According to r²SCAN, tetragonal Na2LiRhH4 (space group I4/mmm) has a bulk modulus of 40 GPa. According to r²SCAN, hexagonal MgTi35 (space group P-6m2) has a bulk modulus of 114 GPa. According to r²SCAN, tetragonal ScVGe (space group I4/mmm) has a bulk modulus of 97 GPa. At the PBEsol level, tetragonal ScZr2In (space group P4/mmm) shows a bulk modulus of 92 GPa. At the r²SCAN level, orthorhombic HfNb8B12 (space group Immm) shows a bulk modulus of 278 GPa. At the r²SCAN level, LaSnH (space group Cmcm) shows a bulk modulus of 66 GPa. According to r2SCAN+rVV10, CaLa4N4 (space group I4/m) has a bulk modulus of 84 GPa. According to r²SCAN, monoclinic Ca7ZnV8O16 (space group C2/m) has a bulk modulus of 154 GPa.